DFT results

silver cobalt oxide (AgCoO2) in P6_3/mmc was studied in r2SCAN+U, where its mean Bader charge (Ag) equals 0.52 e, its mean Bader charge (Co) equals 1.51 e and its mean Bader charge (O) equals -1.02 e.